First-principles data

Compound  Space group  Theory  Result
Y2Ru3Al  P63/mmc  r2SCAN  Ru–Ru nearest-neighbor distance 2.65 Å; distance between the nearest ruthenium and aluminum atoms 2.66 Å; distance between the nearest yttrium and ruthenium atoms 3.09 Å
FeCoP₂  Pmn2₁, No. 31  r2SCAN  distance between the nearest cobalt and phosphorus atoms 2.18 Å; distance between the nearest iron and phosphorus atoms 2.20 Å
YAg₂Zn  Cmcm, No. 63  r2SCAN  distance between the nearest silver and zinc atoms 2.57 Å; distance between the nearest yttrium and silver atoms 3.16 Å
C3H3F3NNaO3S  Pnma  r2SCAN+rVV10  distance between the nearest carbon and hydrogen atoms 1.09 Å; distance between the nearest carbon and nitrogen atoms 1.15 Å; distance between the nearest carbon and fluorine atoms 1.34 Å; distance between the nearest oxygen and sulfur atoms 1.45 Å; distance between the nearest sodium and oxygen atoms 2.32 Å
MgZrTi₂C  P4/mmm, No. 123  r2SCAN  distance between the nearest titanium and carbon atoms 2.14 Å; distance between the nearest zirconium and carbon atoms 2.28 Å; distance between the nearest magnesium and zirconium atoms 3.03 Å
Cr₄Mn₅  I4/mmm, No. 139  r2SCAN  Cr–Cr nearest-neighbor distance 2.63 Å; Mn–Mn nearest-neighbor distance 2.63 Å
Sc2Ni3Pt3  Pmmm  r2SCAN  Ni–Ni nearest-neighbor distance 2.68 Å; distance between the nearest nickel and platinum atoms 2.68 Å; distance between the nearest scandium and nickel atoms 2.68 Å; distance between the nearest scandium and platinum atoms 2.69 Å
HfMnAl5  P4/mmm  r2SCAN  distance between the nearest manganese and aluminum atoms 2.47 Å; Al–Al nearest-neighbor distance 2.63 Å; distance between the nearest hafnium and aluminum atoms 2.89 Å